Simulation summary

PBEsol gives Zr2S (P63/mmc) (-0.75% uniaxial strain along [0001]) (remark: without LO-TO splitting) a highest-frequency Γ mode without LO–TO splitting of 334 1/cm. r²SCAN predicts that Co₂NiGe₂ (No. 160) (remark: without LO-TO splitting) has a highest-frequency Γ mode without LO–TO splitting of 280 1/cm. HSE06 gives HfRuNiSi₂ (No. 119) (remark: without LO-TO splitting) a highest-frequency Γ mode without LO–TO splitting of 543 1/cm. PET-OMat-S (machine-learned potential) predicts that HfZrAl (No. 194) (remark: without LO-TO splitting) has a highest-frequency Γ mode without LO–TO splitting of 292 1/cm. PBEsol gives Si₆CSn₂Ge₃ (No. 5) (biaxial ε∥ = +1.6%, (001) plane) (remark: without LO-TO splitting) a highest-frequency Γ mode without LO–TO splitting of 628 1/cm. PET-OMat-S (machine-learned potential) gives Au2InGaTe4 (I-42m) (on the lattice of Ag2InGaTe4) (remark: without LO-TO splitting) a highest-frequency Γ mode without LO–TO splitting of 180 1/cm. CHGNet 0.3.0 (machine-learned potential) gives FeCo₂Sb (No. 139) (biaxial ε∥ = -1%, (001) plane) (remark: without LO-TO splitting) a highest-frequency Γ mode without LO–TO splitting of 160 1/cm. PET-OMat-S+D3(BJ) (machine-learned potential) predicts that Ca₃Zn₅S₅Se₃ (No. 156) (remark: without LO-TO splitting) has a highest-frequency Γ mode without LO–TO splitting of 373 1/cm.